Computed values

(112)-oriented Al$_3$Pd$_5$ surface in I4/mmm, no. 139 by r2SCAN meta-GGA -> vacuum work function 4.58 eV
tetragonal AgTe$_2$Tm by r²SCAN+rVV10 -> ρ 7.80 g/cc, energy above the lowest-energy combination of other phases 0 meV per atom [measured: density 7.78 g/cm³ (tetragonal, AgGdTe2 type, X-ray)]